DFT results

crystal  space group  case  functional  remark  result  measured
stannite Cu2HgGeS4  I-42m  -  PBEsol  -  lowest q = 0 optical phonon frequency ν_opt (minus sign if imaginary) 44.63 cm-1; κl,avg (300 K) 2.408 W/(m K); lattice thermal conductivity perpendicular to the c axis at room temperature 2.701 W/(m K); directionally averaged lattice thermal conductivity at room temperature without isotope scattering 2.428 W/(m K)  -
Rh7V  Fm-3m  -  r²SCAN  -  lowest q = 0 optical phonon frequency ν_opt (minus sign if imaginary) 92.71 cm-1  -
Ba3La  P-6m2  on the lattice of Ba3Sr  HSE06  -  lowest q = 0 optical phonon frequency ν_opt (minus sign if imaginary) 17.94 cm-1  -
Mo6V  R-3m  -  PET-OMat-S (machine-learned potential)  -  lowest q = 0 optical phonon frequency ν_opt (minus sign if imaginary) 167.1 cm-1  -
In4AlPAs4  Imm2  at 1.5 GPa  r²SCAN  -  lowest q = 0 optical phonon frequency ν_opt (minus sign if imaginary) 46.17 cm-1  -
Zr3C2  P-3m1  biaxially strained by +0.75% in the (11-20) plane  HSE06  -  lowest q = 0 optical phonon frequency ν_opt (minus sign if imaginary) 119.1 cm-1  -
La2Zn2AsSbO2  P4mm  +2.4% biaxial strain in the (001) plane  PBEsol  -  lowest q = 0 optical phonon frequency ν_opt (minus sign if imaginary) 48.48 cm-1  -
Nb2Ca2O7  C2/m  -  r²SCAN  -  lowest q = 0 optical phonon frequency ν_opt (minus sign if imaginary) 81.00 cm-1; κl,avg (300 K) 4.673 W/(m K); directionally averaged lattice thermal conductivity at room temperature without isotope scattering 4.681 W/(m K)  -
HfZrNi4B4  Cmmm  -  PET-MAD-S 1.6 (machine-learned potential)  -  lowest q = 0 optical phonon frequency ν_opt (minus sign if imaginary) 137.2 cm-1  -
CaWO4  I41/a  -1.5% uniaxial strain along [001]  r²SCAN  -  lowest q = 0 optical phonon frequency ν_opt (minus sign if imaginary) 87.98 cm-1  -
TaCo2As2  P-3m1  on the lattice of TaCo2P2  HSE06  -  lowest q = 0 optical phonon frequency ν_opt (minus sign if imaginary) 181.8 cm-1  -
Sr3Al2As4  C2/c  -0.75% biaxial strain in the (100) plane  r²SCAN  -  lowest q = 0 optical phonon frequency ν_opt (minus sign if imaginary) 57.69 cm-1; mean clamped-ion dielectric constant 8.000; polarization-averaged long-wavelength refractive index 2.829  -
ordered Cd0.5Hg0.5Se  P4/mmm  -  PBEsol+D3(BJ)  -  lowest q = 0 optical phonon frequency ν_opt (minus sign if imaginary) 38.53 cm-1  -
PtTe2  P-3m1  -2.4% biaxial strain parallel to (0001), zero out-of-plane strain  HSE06  -  lowest q = 0 optical phonon frequency ν_opt (minus sign if imaginary) 120.8 cm-1  -
CaBi2SnO6  R3  at 6 GPa  PBEsol  -  lowest q = 0 optical phonon frequency ν_opt (minus sign if imaginary) 89.98 cm-1; mean clamped-ion dielectric constant 5.803; polarization-averaged long-wavelength refractive index 2.409; birefringence (ne − no) -0.088  -
Sn2Te5  C2/m  -  r²SCAN  -  lowest q = 0 optical phonon frequency ν_opt (minus sign if imaginary) 20.67 cm-1  -
ordered BeSe0.25Te0.75  P-4m2  -  PBEsol  -  lowest q = 0 optical phonon frequency ν_opt (minus sign if imaginary) 75.99 cm-1; mean clamped-ion dielectric constant 7.270; κl,avg (300 K) 44.93 W/(m K); lattice thermal conductivity perpendicular to the c axis at room temperature 49.27 W/(m K); lattice contribution to the c-axis thermal conductivity at room temperature 36.26 W/(m K); directionally averaged lattice thermal conductivity at room temperature without isotope scattering 66.30 W/(m K)  -
Sr3Mg2Cu2As4  P-3m1  -  PET-OMat-S (machine-learned potential)  -  lowest q = 0 optical phonon frequency ν_opt (minus sign if imaginary) 52.01 cm-1; κl,avg (300 K) 3.642 W/(m K); lattice thermal conductivity perpendicular to the c axis at room temperature 4.056 W/(m K); lattice contribution to the c-axis thermal conductivity at room temperature 2.814 W/(m K); directionally averaged lattice thermal conductivity at room temperature without isotope scattering 3.674 W/(m K)  -
α-SnTe  -  -  PBEsol  doubtful: the cell may not be fully relaxed  lowest q = 0 optical phonon frequency ν_opt (minus sign if imaginary) 33.22 cm-1; orientation-averaged linear thermal expansion coefficient αL(300 K) 17.74 ppm/°C; thermodynamic Grüneisen parameter γth at room temperature 1.824  SnTe (Fm-3m): linear thermal expansion coefficient 21.3 10⁻⁶/K (298 K)
WZnN2  P6_3mc  -  PET-OMat-S (machine-learned potential)  -  lowest q = 0 optical phonon frequency ν_opt (minus sign if imaginary) 47.26 cm-1  -
ZnCuAgSc  F-43m  -  PET-MAD-S 1.6 (machine-learned potential)  -  lowest q = 0 optical phonon frequency ν_opt (minus sign if imaginary) 105.2 cm-1  -
MgZnO2  P63mc  at 9 GPa  PBEsol  -  lowest q = 0 optical phonon frequency ν_opt (minus sign if imaginary) 68.63 cm-1; κl,avg (300 K) 34.69 W/(m K); lattice thermal conductivity perpendicular to the c axis at room temperature 40.25 W/(m K); lattice contribution to the c-axis thermal conductivity at room temperature 23.57 W/(m K); directionally averaged lattice thermal conductivity at room temperature without isotope scattering 37.95 W/(m K)  -
VClBr3  Pmn2_1  external pressure of 3 GPa  r2SCAN+D3(BJ)  -  lowest q = 0 optical phonon frequency ν_opt (minus sign if imaginary) -253.6 cm-1  -
Tl2MgCaBrCl5  P1  external pressure of 4 GPa  PBEsol  -  lowest q = 0 optical phonon frequency ν_opt (minus sign if imaginary) 33.35 cm-1; mean clamped-ion dielectric constant 4.129; polarization-averaged long-wavelength refractive index 2.032  -